Computed values

Calculations on hexagonal magnesium diboride (+3% strain applied along the [11-20] axis) with r2SCAN yield a density of states within about 0.2 eV of the Fermi level of 0.224 states/eV per atom, a mean Fermi velocity of 8.635 10⁵ m/s, an energy relative to the unstrained cell of 11.52 meV/atom and a uniaxial stress, positive in tension of 12.41 GPa.
Calculations on Y2ScAg3 [P4/mmm] (on the lattice of Y2ScCu3) with BEEF-vdW yield a density of states within about 0.2 eV of the Fermi level of 0.755 states/eV per atom.